Simulation summary

detailed balance with unit sticking on r2SCAN+rVV10//rev-vdW-DF2 predicts that AlH2Cl adsorbed on Ru(0001) (remark: the same calculation in rev-vdW-DF2 missed its lab check on binding energies) has a log10(k_des/s⁻¹) at 200 °C of -26.2, a log10(k_des/s⁻¹) at 300 °C of -18.8 and a log10(k_des/s⁻¹) at 400 °C of -13.6.
detailed balance with unit sticking on r2SCAN+rVV10//rev-vdW-DF2 predicts that HCOOH adsorbed on the Mo (110) facet (remark: the same calculation in rev-vdW-DF2 missed its lab check on binding energies) has a log10(k_des/s⁻¹) at 200 °C of -2.5, a log10(k_des/s⁻¹) at 300 °C of 1.0 and a log10(k_des/s⁻¹) at 400 °C of 3.5.
detailed balance with unit sticking on optB88-vdW//rev-vdW-DF2 predicts that MoO2I bound to the silicon-terminated (10-11) face of hexagonal-phase MoSi2 (remark: the same calculation in rev-vdW-DF2 missed its lab check on binding energies) has a log10(k_des/s⁻¹) at 200 °C of -32.4, a log10(k_des/s⁻¹) at 300 °C of -23.4 and a log10(k_des/s⁻¹) at 400 °C of -17.1.